Calculated properties

rev-vdW-DF2 run on SmHoIn2O6 (space group Amm2) (remark: 4f moments left out) finished: net magnetization = 0.0 Bohr magnetons per atom
DFT (r2SCAN) run on KB2H7 (space group P212121) finished: net magnetization = 0.0 Bohr magnetons per atom
DFT-PBE run on ScTi2Al (space group Cmcm) finished: net magnetization = 0.2 Bohr magnetons per atom
DFT (r2SCAN) run on RuReO4 (space group C2/m) finished: net magnetization = 0.1 Bohr magnetons per atom
r2SCAN+rVV10 run on ordered Ag2Te0.5S0.5 (space group P21) finished: net magnetization = 0.0 Bohr magnetons per atom
DFT (r2SCAN) run on NiFe2VO6 (space group C2) finished: net magnetization = 0.0 Bohr magnetons per atom
r2SCAN+U run on post-spinel NaMn2O4 finished: net magnetization = 1.0 Bohr magnetons per atom
DFT (r2SCAN) run on MoCrB4 (space group P6/mmm) finished: net magnetization = 0.0 Bohr magnetons per atom
r2SCAN+rVV10 run on KLi4Br5 (space group I-4) finished: net magnetization = 0.0 Bohr magnetons per atom
r2SCAN+D3 run on Cd2(OH)4·3H2O (space group C2) finished: net magnetization = 0.0 Bohr magnetons per atom
DFT (r2SCAN) run on PdRu(SO4)3 (space group P-1) finished: net magnetization = 0.0 Bohr magnetons per atom
r2SCAN+rVV10 run on Li2Mg4NiMnO8 (space group C2/m) finished: net magnetization = 0.3 Bohr magnetons per atom